{"compound": "YNiZn", "space_group": "P-62m", "method": "r2SCAN", "L* (CIELAB colour)": 79, "colour parameter a*": 1, "CIE 1976 b* coordinate": -2, "C*": 2}
{"compound": "Rh2CaAs2", "space_group": "P4/nmm", "method": "r2SCAN", "L* (CIELAB colour)": 76, "colour parameter a*": 1, "CIE 1976 b* coordinate": 8, "C*": 8}